Calculated properties

Calculations on adsorbed H2O on ε-TaN(10-11) (N termination) with detailed balance with unit sticking on rev-vdW-DF2 (remark: this method missed its lab check on binding energies) yield a base-10 logarithm of the desorption rate constant in s⁻¹ at 200 °C of 2.8, a base-10 logarithm of the desorption rate constant in s⁻¹ at 300 °C of 5.0 and a base-10 logarithm of the desorption rate constant in s⁻¹ at 400 °C of 6.5.
With HISS + transition-state theory with a kT/h prefactor, we obtain for an As• defect bonded to one each of Al, Ga and In near the Al2O3/In0.5Ga0.5As(001) (As-terminated) interface (1.1 Å into the In0.5Ga0.5As from interface 1, the upper As-terminated (001) face of In0.5Ga0.5As against Al2O3, total charge 0, reaction: among the atoms of As• + HF, a step that breaks F-H and forms As-H) (remark: one path at one site in one model; a more direct path may be much lower; not checked against measurements) a base-10 logarithm of the reverse rate constant (s⁻¹) including zero-point energy at 125 °C of 2.6 and a base-10 logarithm of the reverse rate constant (s⁻¹) including zero-point energy at 400 °C of 7.0.
With ωB97M-V/C-PCM//B3LYP-D4, we obtain for the aqueous cleavage of the Al-N bond of Al(OH)2(H2O)-NHAl(OH)2(H2O) (a cluster model of AlN) by H2O2 (keeping its O-O bond) (3 additional explicit waters, etchant concentration 1 mol/L, via initial coordination of the entering group to the metal) (remark: this method missed its lab check; includes the metal's uptake of water; the metal may hold too few waters; forms with a further bridge, which can be much lower, were left out) a G_rel of the reactant complex (RC) at 25 °C, with the infinitely separated reactants set to zero of -1.3 kJ mol⁻¹, a G(TS1) − G(separated reactants) for Al–O formation at 25 °C of 12.2 kJ mol⁻¹, a Gibbs energy change at 25 °C from the separated reactants to the first intermediate (bond uncleaved, metal bearing a new group other than water) of -0.5 kJ mol⁻¹, a ΔG(TS2, 2 H transfers) vs. separated reactants at 25 °C of 11.8 kJ mol⁻¹, a G_rel of intermediate 2 after coordination of a new non-water ligand to the metal and before bond cleavage (25 °C, reference: separated reactants) of -0.9 kJ mol⁻¹ and a Gibbs energy ΔG at 25 °C of transition state 3 (aluminum–nitrogen bond cleavage accompanied by hydrogen transfer) referenced to infinitely separated reactants of 39.6 kJ mol⁻¹.
Calculations on the reaction O-H* + ZrCp(NMe2)3 → O-Zr(C5H5)(NMe2)2* + HNMe2 (first ligand exchange) on hydroxylated ZrO2 (monoclinic) (-111), 4.5 bridging OH/nm^2 (surface cell area 1.33 nm²) with r2SCAN+rVV10 yield a r(Zr-O), bond formed, in the product geometry of 2.29 angstrom.